Calculated properties

compound	space group	method	theoretical bandgap [eV]
Heusler Co2FeIn	Fm-3m	PBEsol+DMFT	0.00